First-principles data

formula  space group  functional  remark  result
Ac4Cu3MnO12  Im-3m  r2SCAN+U  has imaginary modes; may be too low, without LO-TO splitting  highest phonon frequency ω_max 627 cm-1
La4VOSe6  P63mc  r2SCAN  -  highest phonon frequency ω_max 366 cm-1; frequency of the uppermost LO branch as q → 0 366 cm-1; mean phonon frequency 145 cm-1; first-moment Debye temperature 278 K; width of the largest phonon bandgap 113 cm-1; phonon zero-point energy EZP 26.9 meV per atom
zircon-type ThGeO4  -  r2SCAN  -  highest phonon frequency ω_max 853 cm-1; frequency of the uppermost LO branch as q → 0 832 cm-1; mean phonon frequency 357 cm-1; first-moment Debye temperature 685 K; width of the largest phonon bandgap 154 cm-1; phonon zero-point energy EZP 66.4 meV per atom
CH8BeF4LiNO  P21/c  r2SCAN+rVV10  -  highest phonon frequency ω_max 3608 cm-1; mean phonon frequency 1055 cm-1; first-moment Debye temperature 2024 K; width of the largest phonon bandgap 1359 cm-1; phonon zero-point energy EZP 196.2 meV per atom; isochoric specific heat capacity (298 K) 1.44 kJ/(kg K)